First-principles data

[PET-OMAD-S (machine-learned potential)] triclinic HgZnSe2 in No. 1, neutral vacant Zn site (VZn) (site 1 of 2), 32-atom supercell, elemental reference states: energy of formation = 2.73 eV
[BEEF-vdW] cubic YScRhNi in No. 216, neutral Rh on the Y site (RhY), 32-atom supercell, elemental reference states (remark: doubtful: it includes the strain energy of another functional's geometry): energy of formation = 0.93 eV